Computed values

| Formula | Space group | System | Method | Remark | Result |
|---|---|---|---|---|---|
| Cd₂Cl₆Ru (110) surface | Pnnm, no. 58 | - | r2SCAN+rVV10 | - | E_vac − E_VBM 5.8 eV |
| Cl₄KTl₃ (310) surface | Im3̄m, no. 229 | - | r2SCAN+rVV10 | - | γ_surf 0.4 J/m² |
| CsAgHg2Si2Te6 | P-1 | - | r2SCAN+rVV10 | - | incompressibility 15 GPa |
| AlO₃Sm perovskite | - | - | HSE06, of the electrons alone, at long wavelengths | - | birefringence 0.032; refractive index (RI) 1.981 |
| B₃BeW₃ | Cmcm, no. 63 | - | DFT-r2SCAN | - | ΔHf -0.4 eV/atom |
| Be₆Ge₅P₁₂Pb | C2, no. 5 | - | DFT-r2SCAN | - | shear modulus of elasticity 66 GPa; Young's modulus 157 GPa |
| Ti3Au2N2 | R-3m | (0001) surface, slab: large | DFT-r2SCAN | - | E_ads(H) from r2SCAN 0.08 eV |
| Ga₅HfN₇Zn | C222, no. 21 | - | DFT-r2SCAN | - | volumetric mass density 6.87 g cm⁻³; energy relative to the most stable decomposition products 58 meV/atom; E_coh per atom 4.71 eV/atom |
| ReSi₄W₇ | P4/mmm, no. 123 | - | DFT-r2SCAN | - | incompressibility 283 GPa |
| Be₃CdSe₄ | P2₁, no. 4 | - | r2SCAN+rVV10 | - | shear modulus of elasticity 40 GPa; Young's modulus 101 GPa |
| sodalite-type Al₆Ca₄O₁₃ | - | - | DFT-HSE06 | - | calculated Eg (direct) 5.58 eV |
| C₄N₈O₁₂SeTeY₁₂ | P2/m, no. 10 | - | DFT-r2SCAN | - | volumetric mass density 4.72 g cm⁻³; energy relative to the most stable decomposition products 25 meV/atom; E_coh per atom 6.76 eV/atom |
| Bi₂F₁₀Hg₃O | P1, no. 1 | - | r2SCAN+rVV10 | - | ΔHf -2.0 eV/atom |
| NiCuZn2Sb | P3m1 | - | r2SCAN+rVV10 | - | magnetic moment 0.0 μB/atom |
| CaCoSi | Pnma | - | DFT-r2SCAN | - | ΔHf -0.3 eV/atom |
| MgCd2ZnO4 | Imma | - | DFT-HSE06 | - | calculated VBM–CBM gap 1.9 eV |
| GeH₈O₁₆Si₃Sr₄ | P2, no. 3 | - | DFT-r2SCAN | - | r2SCAN high-frequency relative permittivity 2.75 |
| Te₆Zr₇ | Immm, no. 71 | - | r2SCAN+rVV10 | - | volumetric mass density 7.49 g cm⁻³; energy relative to the most stable decomposition products 62 meV/atom; E_coh per atom 5.32 eV/atom; DOS at EF 0.24 per eV per atom |
| TiVO4 | C2/m | - | r2SCAN+U+rVV10 | - | ΔHf -2.9 eV/atom |
| MgNd₂Pd₂ | P4/mbm, no. 127 | face: (0 0 1) | a learned potential, on slabs that it relaxed and DFT didn't | - | area-weighted surface energy of the Wulff shape (MLIP-relaxed slabs, no DFT relaxation) 1.22 J/m²; surface area share of the dominant form in the equilibrium morphology (slabs relaxed by ML potential, not DFT) 35 %; equilibrium morphology flatness from MLFF-optimised slabs without DFT re-optimisation 1; Wulff shape elongation (MLIP-relaxed slabs, no DFT relaxation) 1.02; equilibrium morphology sphericity (slabs optimised by ML potential, not by DFT) 0.96; area fraction of {001} facets in the Wulff shape (MLIP-relaxed slabs, no DFT relaxation) 2 % |
| N₂O₃Ti₃ | Cmc2₁, no. 36 | - | DFT-HSE06 | - | calculated Eg (direct) 2.90 eV; volumetric mass density 4.06 g cm⁻³ |
| LiLa2SbO6 | P21/c | - | DFT-HSE06 | - | ΔHf -2.7 eV/atom |
| MgPt2Zn | I4/mmm | (110) surface | DFT-r2SCAN | - | WF 4.1 eV |
| NaSc6N2 | P-3m1 | - | DFT-r2SCAN | the magnetic order is undecided | magnetic moment 0.2 μB/atom |
| S₃Sr₂Zn | Pnma, no. 62 | - | DFT-HSE06 | - | ΔHf -1.8 eV/atom |
| CaPt | P4/mmm, no. 123 | - | DFT-r2SCAN | - | magnetic moment 0.0 μB/atom |
| Ce₂O₇Y₂ | Fd3̄m, no. 227 | - | DFT-HSE06 | - | calculated VBM–CBM gap 3.2 eV |
| BIr₂₈Zn₂₈ | C2/m, no. 12 | - | DFT-r2SCAN | - | atomic volume 14 Å³/atom |
| Fe2RuRh | Fm-3m | - | DFT-r2SCAN | - | volumetric mass density 9.77 g cm⁻³; energy relative to the most stable decomposition products 55 meV/atom; E_coh per atom 5.35 eV/atom; DOS at EF 0.34 per eV per atom |
| Bi2SiO5 | Cmc21 | - | DFT-HSE06 | - | atomic volume 14 Å³/atom |
| ScGeH₃CO₃ | R3̄, no. 148 | - | DFT-HSE06 | - | calculated VBM–CBM gap 5.6 eV |
| As₂Ba₃HgNa₂S₂ | P3̄m1, no. 164 | - | DFT-HSE06 | - | calculated Eg (direct) 1.80 eV; bandgap calculated with spin–orbit coupling (SOC) 1.42 eV |